DFT results

Within PBEsol, a (101̄0)-oriented Fe₂Si surface in No. 189 (22.2 Å thick layer) is found to have a specific surface energy of 2.66 J/m².
Within LDA, a neutral Mg vacancy in CsRbMg2Sb2 in P4mm (24-atom cell) (remark: doubtful: the moment doesn't fit the electron count, so bands are partly filled on this k-mesh) is found to have a net spin magnetic moment per cell of 0.503 μB and a largest local magnetic moment (spin contribution) of 0.046 μB.
Within vdW-DF3-opt2, the neutral Sb vacancy in Ca₂MgSbBi in No. 36 (30-atom cell, chemical potentials of the pure elements) (remark: doubtful: it includes the strain energy of another functional's geometry) is found to have a ΔE_f of 3.56 eV.
Within r2SCAN, the (110) surface of NaLiZnSe2 in C2/m (7.6 Å film) is found to have a CBM depth below vacuum of 2.70 eV.
Within LDA, a (010)-oriented Cu₄Au surface in No. 71 (5.3 Å thick layer) is found to have a specific surface energy of 2.20 J/m². Experimentally, Cu0.8Au0.2 (alloy) has a mean surface energy of 1.16 J/m² (1123 K).
a (112̄0)-oriented ordered Hf₁.₅Ti₀.₅BiP surface in No. 156 (3.8 Å thick layer) was studied in HSE06, where its calculated energy gap equals 0.00 eV.
MoNb₂Ta₅C₈ in No. 6 was studied in r2SCAN, where its V/N equals 11.4 Å³ per atom.
Within HSE06, the neutral Ge vacancy (site 4 of 4) in Ge₃Si₄ in No. 119 (supercell size: 28 atoms) is found to have a calculated electronic gap between occupied and empty levels of 0.000 eV.